crystal  symmetry  case  functional  remark  result
HfInN2  P4/mmm  3/3 SL  r2SCAN  -  electronic DOS in a window of about ±0.4 eV centered on the Fermi energy 0.174 states/eV per atom
FeMoTa2  P4/mmm  -  PBEsol  doubtful  E_MCA (positive: easy axis, negative: easy plane) 0.129 meV/atom
Al4Mg4SiZn  Pmmm  1/1 SL  r2SCAN  doubtful  electronic DOS in a window of about ±0.4 eV centered on the Fermi energy 0.342 states/eV per atom
ordered Cr4In0.5Ga0.5  P4/n  2/2 SL  PET-OMat-S (machine-learned potential)  -  B_0 189 GPa
ordered Ba2Zn0.5Cd0.5  P4/nmm  2/2 SL  r2SCAN  -  calculated band gap E_g 0.00 eV
V5Ru  Cmmm  -  optB86b-vdW  doubtful: it includes the strain energy of another functional's geometry  formation energy -0.22 eV atom⁻¹
VZnCd2  P4/mmm  -  PBEsol  -  electronic DOS in a window of about ±0.4 eV centered on the Fermi energy 0.681 states/eV per atom
Ca2Cu2BiSb  P-4m2  1 + 1 superlattice  WC  doubtful: it includes the strain energy of another functional's geometry  formation energy -0.58 eV atom⁻¹
GaGe2Y  P4/mmm  -  r2SCAN+rVV10  doubtful: it includes the strain energy of another functional's geometry  formation energy -0.47 eV atom⁻¹
VSnO4  P-421m  2 + 2 superlattice  TASK  -  magnetic moment per atom 0.17 μB per atom
O4SnZr  P-42_1m  2/2 SL  HSE06+BSE  -  BSE refractive index at 589 nm 2.100
ZrTiGaC  Pm  1 + 1 superlattice  r2SCAN  -  electronic DOS in a window of about ±0.4 eV centered on the Fermi energy 0.403 states/eV per atom
ordered Zr0.5Ti0.5GeO4  I-4m2  1/1 SL  GW (G0W0 from r2SCAN)  -  calculated band gap E_g 4.70 eV
ordered Hf1.5Zr1.5Ru2Ir  P4/mmm  1/1 SL  SevenNet-0 (machine-learned potential)  -  formation energy -0.76 eV atom⁻¹
CoCu3  I4/mmm  -  PBEsol+DMFT  -  calculated band gap E_g 0.00 eV
Cd4HgMgSe4Te2  Pmn2_1  2/2 SL  HSE06  -  calculated density 5.618 g/cm³; mean nearest-neighbor separation 2.680 Å; lattice parameter a 4.440 Å; b-axis lattice constant 8.861 Å; unit cell dimension c 18.72 Å; mean separation ⟨d⟩ between mercury and its 4 closest neighbors 2.753 Å
PdAu4  Immm  -  r2SCAN  -  atomic volume 17.0 Å3/atom
CrSCl  -  sheet, two layers, turned 180°, Cl over Cr  TM  -  magnetic moment per atom 1.00 μB per atom
PTa  I4_1md  -  BLYP  doubtful: it includes the strain energy of another functional's geometry  formation energy -0.76 eV atom⁻¹
CoInPd2Sb  P-6m2  -  r2SCAN  -  calculated band gap E_g 0.00 eV
CrB-type BV  Cmcm  -  PBEsol  -  electronic DOS in a window of about ±0.4 eV centered on the Fermi energy 0.322 states/eV per atom
Gd2SbO2  I4/mmm  -  PBEsol  -  electronic DOS in a window of about ±0.4 eV centered on the Fermi energy 0.152 states/eV per atom; spin polarisation in the vicinity of the Fermi level -7.53 %; largest single-site spin moment (m_max) 6.830 μB
CdZn2BiSb  P-3m1  2 + 2 superlattice  r2SCAN  -  electronic DOS in a window of about ±0.4 eV centered on the Fermi energy 0.285 states/eV per atom
Br4LiTl  C2/m  -  rev-vdW-DF2  -  G_H 8.63 GPa; polycrystalline Young's modulus (Hill) 22.10 GPa; highest Γ-point phonon frequency of the simulation cell 263.7 cm-1; Hill-averaged Poisson ratio 0.281
MoP  P-6m2  -  SCAN  -  formation energy -0.65 eV atom⁻¹
MgSiZn  P4_2/mmc  1/1 SL  PBEsol  -  Debye temperature from elastic constants 391.6 K
TiNbPd4Al2  P-6m2  1 + 1 superlattice  TPSS  -  electronic DOS in a window of about ±0.4 eV centered on the Fermi energy 0.631 states/eV per atom
Co3MoNb2Ti2  P4/mmm  4/4 SL  PET-OMat-S (machine-learned potential)  -  c44 44.92 GPa; Hill-averaged Poisson ratio 0.362; polycrystalline longitudinal elastic wave velocity v_l 5.486 km/s; polycrystalline transverse sound velocity 2.555 km/s; Debye temperature from elastic constants 350.3 K
PdPtSi  P4/nmm  -  MACE-MPA-0 (machine-learned potential)  -  B_0 181 GPa
AgBa2CuSb2  P-3m1  2/2 SL  PET-OMat-S (machine-learned potential)  -  atomic volume 31.1 Å3/atom
HfInMgZr  Pmma  1/1 SL  r2SCAN  -  electronic DOS in a window of about ±0.4 eV centered on the Fermi energy 0.779 states/eV per atom
PtMg3  Pm-3m  -  HSE06  -  electronic DOS in a window of about ±0.4 eV centered on the Fermi energy 0.286 states/eV per atom; highest Γ-point phonon frequency of the simulation cell 336.8 cm-1